At the VASP (PBEsol with hybrid band edges) level, ZnO grown in a hydrogen ambient (10^0 bar, 900 °C, anion share 1) with Li at a doping level of 10^18.5 cm⁻³ (remark: hydrogen from H2 or its compound with the anion, whichever gives it the lower chemical potential) shows an acceptor level of 0.400 eV.
According to VASP (PBEsol), Cu₂O with 10^16.6 lithium dopant atoms per cubic centimetre, synthesized at 750 °C with the anion share set to 0.8 has an acceptor level of 0.145 eV.
According to HSE06 with PBEsol spin-orbit shift and charged-cell correction, Al-doped 4H-SiC (10^17.1 cm⁻³) grown at 1900 °C with an anion share of 1 has an acceptor level of 0.213 eV.
At the HSE (33% exact exchange) with charged-cell correction level, GeO2, doped with 10^15.3 cm⁻³ Al, grown at 1250 °C with anion share 1 and 10^0 bar of hydrogen, annealed at 900 °C (remark: hydrogen from H2 or its compound with the anion, whichever gives it the lower chemical potential) shows an acceptor level of 0.692 eV.